Calculated properties

optB88-vdW on rev-vdW-DF2 geometries predicts that an ordered monolayer of the sulfonic acid C12H26O3S (R-SO3H → RSO3* + H*, R = dodecyl, H* on a surface anion) on clean Cu$_{2}$O(111) (remark: not checked against measurements; a non-stoichiometric surface may be more stable; a small difference, which magnifies errors; at one density or more, not every molecule is bonded to the surface; at one density or more, protons moved, so the layer isn't quite the equation's product; at one density or more, includes a rearrangement of the surface) has a reaction energy ΔE$_{r}$ per molecule inserted into the monolayer (from 3.23 to 4.84 molecules/nm², negative if downhill) of -2.2 eV.
DFT-r2SCAN predicts that an O atom (bonded to 2 In and 1 Ga; to 2 In and 2 Ga without the defect; 3.28 Å from the defect) at an O vacancy holding one H (charge +1; as H on metal; the missing O was bonded to 1 Ga and 3 Zn; nearest metals Zn at 1.8 Å, Zn at 1.9 Å, Zn at 2.6 Å, Ga at 3.0 Å and In at 3.4 Å) in amorphous InGaZnO$_{4}$ (a-InGaZnO$_{4}$) (remark: such values missed their lab check; a learned potential made the glass) has a C_Q(¹⁷O) of 4.31 MHz and a quadrupolar asymmetry parameter η$_{Q}$ of 0.70.
DFT-r2SCAN predicts that an O atom (bonded to 2 In and 1 Zn; 3.14 Å from the defect) at an O vacancy holding one H (charge -1; as H on metal; the missing O was bonded to 1 In, 1 Ga and 1 Zn; nearest metals Ga at 1.4 Å, In at 1.8 Å, Zn at 2.2 Å, In at 3.2 Å and Zn at 3.3 Å) in non-crystalline In–Ga–Zn oxide with [In]:[Ga]:[Zn] = 4:2:3 (remark: such values missed their lab check; a learned potential made the glass; it may ionize in a larger cell; metals trap two of the electrons, and in HSE06 such forms are almost never as stable as charge +1) has a C_Q(¹⁷O) of 4.82 MHz and a quadrupolar asymmetry parameter η$_{Q}$ of 0.63.
DFT-PBEsol predicts that scandium-doped wurtzite AlN (8.33% of cation sites) ((0001) film, -2% biaxial strain, Al$_{44}$Sc$_{4}$N$_{48}$ SQS cell, homogeneous polarization switching via the h-BN-like structure) has a P$_{sp}$ (half the switching charge along c) of 138.8 μC/cm².
PW6B95-D3(BJ)//ωB97X-D3(BJ) predicts that the reaction of WF$_{6}$ with SiH$_{4}$ to form W(SiH$_{3}$)F$_{5}$ and HF in the gas phase (remark: not checked against measurements) has an enthalpy of reaction at 298 K of 155.9 kJ mol⁻¹.
B2GP-PLYP-D3(BJ)//ωB97X-D3(BJ) predicts that dissociative electron attachment to gas-phase BFBr yielding Br⁻ and BF (remark: not checked against measurements) has a reaction threshold energy from thermochemistry at 0 K of -1.11 eV.
scalar-relativistic Hartree-Fock gives a two-atom system of uncharged Be and Hf in free space (lowest-energy state found, with respect to the isolated atoms) (remark: not checked against measurements) a V(r = 0.15 Å) of 8584.6 eV, a V(r = 0.2 Å) of 4735.0 eV, a V(r = 0.25 Å) of 2863.7 eV, a V(r = 0.3 Å) of 1862.9 eV, a V(r = 0.35 Å) of 1270.4 eV and a V(r = 0.4 Å) of 889.6 eV.
RPBE//rev-vdW-DF2 gives the reaction MoCp(CO)2* → MoCp(CO)* + CO* on Mo(110) (remark: this method puts whole depositions too far uphill; close to its periodic image, so may depend on the cell's size) a ΔE$_{rxn}$ (species adsorbed separately) of 1.12 eV.
r2SCAN+rVV10 gives Sc-doped, O-deficient Pca2_1 ZrO$_{2}$ with Sc on 6.25% of cation sites and O vacancies on 1.56% (charge-compensating) plus 3.12% (uncompensated) of the O sites (zero stress, one Zr$_{30}$Sc$_{2}$O$_{61}$ special quasirandom structure (SQS)) (remark: not checked against measurements) a K$_{VRH}$ of 202 GPa and an isotropic aggregate shear modulus, (G$_{V}$ + G$_{R}$)/2 of 98 GPa.
transition-state theory on CCSD(T)//PBE0-D3(BJ) predicts that the gas-phase reaction Co(MeCp)(CO)2 + NH3 → Co(NH2)(CO)2 + MeCpH (remark: not checked against measurements; the saddle lies below the separated products; a ground state's spin is unsure; a large T1 diagnostic; the products need a change of spin; the barrier from the reactants' complex may be much higher) has a log10(k$_{obs}$/s⁻¹) under pseudo-first-order conditions, 100 Pa co-reactant, 200 °C of -19.6, a log10(k$_{obs}$/s⁻¹) under pseudo-first-order conditions, 100 Pa co-reactant, 300 °C of -15.7 and a log10(k$_{obs}$/s⁻¹) under pseudo-first-order conditions, 100 Pa co-reactant, 400 °C of -13.0.
r2SCAN+rVV10 predicts that a full inhibitor layer of methoxytrimethylsilane (bound by SiMe3(OMe) + H* → SiC3H9* + CH4O) on amorphous SiO$_{2}$ surface with an OH density of 4.1 nm⁻² (grafting density 2.8 molecules/nm², 1.45 nm² simulation cell) (remark: this method missed its lab check on layers' densities and losses; one patch of a glass that a learned potential made; the slab has a lower form; this layer may not form) has an average energy change of the reaction per molecule of -0.32 eV and a ΔE$_{rxn}$ for re-adsorbing the most weakly bound molecule of -0.10 eV.
DFT-PBEsol predicts that the band of the O-C stretch of CH3 bonded to O (mixed with the rock of CH3 bonded to O; the higher in wavenumber of 2 such; one mode per cell) at the reacting site after the step O-H* + Hf(OMe)4 → O-Hf(OMe)3* + MeOH on hydroxylated α-Al2O3(0001), with 15.3 bridging OH per nm² (1.4 nm² cell) (remark: not checked against measurements; the product may have lower forms; rough, from few k-points) has an in-plane infrared intensity I$_{x}$ + I$_{y}$ per cell of 300 km/mol.